{"compound": "Cl-substituted O site in an a-SiO2 stack with TaN(001) electrodes on both sides and 4.0 more O per square nanometre", "system": "2.5 Å from the outermost electrode layer at interface 1, site with 1 Si + 1 Ta nearest neighbours, areal density 8.0×10¹³ cm⁻²", "method": "r2SCAN", "remark": "one site in one model; only its sign was checked against measurements", "change in electron barrier height, ΔΦ_B,n (positive = higher EWF) [eV]": -0.41}
{"compound": "wurtzite AlN alloyed with Y at 16.7% of the cation sites", "system": "uniform switching path through layered-hexagonal, (0001) film, ε_biax = +1%, one quasirandom Al40Y8N48 cell", "method": "r2SCAN+rVV10", "P_s = ΔP/2 along the c axis [μC cm⁻²]": 114.9, "average anion displacement during polarization switching, measured against the cations [Å]": 1.101, "effective anion charge averaged over the switching path [e]": -3.01}
{"compound": "clean TiN (100) facet", "system": "reaction HfCl4 → HfCl4* (between the inhibitors) at a full inhibitor layer of ethanol (bound by EtOH → C2H5O* + ½ H2; 6.7 per nm²), less one molecule per cell,, 1.78 nm² supercell, gas pressure 10 Pa", "method": "transition-state theory on rev-vdW-DF2//r2SCAN+rVV10", "remark": "not checked against measurements; from a constrained structure, not a true saddle; the top may be a constrained point on the way into the layer; with estimated vibrations", "log10 of the surface reaction rate constant relative to the adsorbed state, k in s⁻¹, T = 250 °C": 9.1}
{"compound": "a-InGaZnO4 (6.9 OH/nm²)", "system": "surface O atom (bonded to H and Ga, and to Ta of the adsorbate; donating an H bond to O; 0.5 Å below the adsorbate-free surface's top heavy atom) beside intact adsorbed Ta(NMe2)5, θ = 0.86 nm⁻²", "method": "PBEsol ΔSCF on r2SCAN+rVV10 geometries", "remark": "its lab check passed, but had no case like this; one small patch, and a learned potential made the glass; the surface is metastable, as it has a lower form; at best metastable, as a reacted form is lower", "BE(O 1s) relative to E_vac of the surface prior to adsorption (single-line experimental calibration) [eV]": 536.13, "ΔE_B(O 1s) relative to the substrate line [eV]": 1.49}
{"compound": "wet chemical oxidation of the Ge-Si bond in SiGe (cluster model GeH2(SiH3)-SiH3) by aqueous H2O2", "system": "3 additional explicit water molecules, 1 M etchant, stepwise oxidation", "method": "ωB97M-V/SMD//B3LYP-D4", "remark": "this method missed its lab check; ωB97M-V's barriers for Ge and SiGe are far above those from measured etch rates", "largest free energy barrier at 25 °C measured from the reactants or any preceding minimum [kJ/mol]": 131.7, "base-10 logarithm of the per-bond Eyring rate in s⁻¹ at 25 °C and an etchant concentration of 1 mol L⁻¹": -10.3, "Eyring log(k_2/M⁻¹ s⁻¹) per bond at 25 °C and infinite dilution": -10.3}
{"compound": "RhTe", "space_group": "P63/mmc", "method": "r2SCAN with spin–orbit coupling", "remark": "not checked against measurements", "Sharvin conductance per unit area through the (0001) plane [×10¹⁵ S/m²]": 0.835, "Sharvin conductance per unit area through the (10-10) plane [×10¹⁵ S/m²]": 0.626, "Sharvin conductance per unit area through the (11-20) plane [×10¹⁵ S/m²]": 0.641, "Sharvin conductance per unit area through the (10-11) plane [×10¹⁵ S/m²]": 0.672, "orientation-averaged ballistic conductance per unit area [×10¹⁵ S/m²]": 0.685}
{"compound": "amorphous SiOCN (hydrogen content 11 at.%, cell composition Si40O40N18C10H14)", "system": "reaction Si-O + HF → Si-F + H-O of one molecule with one Si-O bond, precursor complex at one typical site, r(Si–O) = 1.62 Å, first shell of attacked Si: 3 O + 1 N, of leaving O: 2 Si, θ(Si–O–Si) = 120°", "method": "r2SCAN+rVV10", "remark": "the glass is a bond-switching model", "distance between the attacked Si and the leaving O [Å]": 1.62, "distance from the molecule-derived F to the attacked Si site [Å]": 3.86, "distance between the F of the molecule and the transferred H [Å]": 0.95, "distance d(O–H) between the leaving and transferred atoms [Å]": 2.88}
{"compound": "bare W(110) versus amorphous Si3N4 with 4.3 NH2 and 4.3 NH per nm²", "system": "initial uptake of tetraisopropoxohafnium with no inhibitor, precursor at 10 Pa", "method": "transition-state theory on optB88-vdW//r2SCAN+rVV10 (no better than guessing on published processes)", "remark": "r2SCAN+rVV10 missed its lab check on sticking probabilities; first steps on ideal surfaces, not a film's selectivity; one patch of a glass that a learned potential made; the slab has a lower form; this approach missed its lab check on selectivity; uptake on W(110) may be too high", "log10 uptake rate on W(110) minus log10 uptake rate on Si3N4 at 150 °C": 0.0, "log10 uptake rate on W(110) minus log10 uptake rate on Si3N4 at 250 °C": 0.0, "log10 uptake rate on W(110) minus log10 uptake rate on Si3N4 at 350 °C": 0.2}
{"compound": "Sn3Zr5Si", "space_group": "P63/mcm, hexagonal", "system": "geometry optimized at the r²SCAN level", "method": "LAK + Boltzmann transport with a constant mean free path", "remark": "the same calculation in r2SCAN missed its lab check; so anisotropic that a polycrystal's value can lie far from the mean", "Hall carrier concentration n_H at 295 K (from the magnitude of the mean R_H) [×10²² cm⁻³]": 4.21, "Hall-effect mobility at 295 K per nm of carrier mean free path [cm²/Vs]": 0.631}
{"compound": "SiN(CH3)2* dissociation to N(CH3)2* + Si* at the Si-terminated NbSi2(10-12) surface", "method": "rev-vdW-DF2", "remark": "a lower path, on which other bonds change too, may exist", "nitrogen-silicon distance in the activated complex (bond being broken) [Å]": 2.75, "magnitude of the imaginary frequency at the transition state in the rigid-slab approximation [cm⁻¹]": 82, "Q_ads^TS (Bader, net) [e]": -0.77, "ΔE_ZPE‡ for the forward reaction [eV]": -0.03}
{"compound": "rock salt ZnO with Na on 25% of the cation sites and Ga on 25% of the cation sites", "system": "stress-free, one quasi-random Zn24Na12Ga12O48 cell", "method": "r2SCAN+rVV10", "average Bader charge of Zn [e]": 1.32, "average Bader charge of Ga [e]": 1.95, "average Bader charge of Na [e]": 0.85, "average Bader charge of O [e]": -1.36}
{"compound": "gas-phase reaction BHMe2 → BMe2 + H", "method": "a collision-limit estimate on r2SCAN-D4//PBE0-D3(BJ)", "remark": "not checked against measurements", "upper bound on log10(k∞/s⁻¹) at 200 °C": -28.6, "upper bound on log10(k∞/s⁻¹) at 300 °C": -20.7, "upper bound on log10(k∞/s⁻¹) at 400 °C": -15.1}
{"compound": "hydroxylated α-cristobalite SiO2(101) with 4.9 single silanols per nm²", "system": "etch step (*O)3SiH + H2O(g) → (*O)2SiH(OH) + *OH (H2O breaking the Si-O back bond), surface unit cell of 1.63 nm²", "method": "rev-vdW-DF2//r2SCAN+rVV10", "remark": "r2SCAN+rVV10 missed its lab check on barriers", "intrinsic activation energy (relative to the adsorbed reactant) [eV]": 1.79, "E_TS relative to the separated reactants [eV]": 1.16, "E_a,rev [eV]": 0.68}
{"compound": "Sn in place of one Ni atom 0.1 Å below the Ni/Si-terminated NiSi(010) surface", "system": "axes b < a < c, Sn relaxes off the site", "method": "rev-vdW-DF2", "remark": "metastable, as a structure with a displaced host atom lies lower", "signed vertical distance of Sn above the clean slab's top atoms [Å]": 1.07, "off-center displacement of Sn [Å]": 1.29, "shortest d(Sn–Ni) [Å]": 2.63, "shortest d(Sn–Si) [Å]": 2.84, "partial charge on Sn from Bader analysis [e]": 0.36, "largest host-lattice atomic displacement u_max [Å]": 1.00}
{"compound": "clean tungsten (110) surface", "system": "reaction [C5H7O2]* + MoF6 → F* + [C5H7O2]MoF5* at a full inhibitor layer of acetylacetone (enol) (bound by Hacac → C5H7O2* + ½ H2; 2.7 per nm²), 1.48 nm² surface unit cell", "method": "optB88-vdW//r2SCAN+rVV10", "remark": "not checked against measurements", "final-state energy with products adsorbed, relative to reactants at infinite separation [eV]": -0.62}
{"compound": "Ni5Ge3", "space_group": "C2/c", "system": "r2SCAN structure, axes c < b < a", "method": "r2SCAN + Boltzmann transport with a constant mean free path", "remark": "this method missed its lab check; the bands' parts of the mean Hall coefficient nearly cancel, so unequal scattering could change even its sign", "ordinary Hall effect (OHE) coefficient averaged over orientations at 295 K (weak field, negative for electrons) [×10⁻¹⁰ m³/C]": 0.489}